First-principles data

alpha′-Ag3In in Pm-3m, #221, Mg substituting for In, 1 out of 8; HSE03; N(E) within ~0.4 eV of EF 0.270 states/eV per atom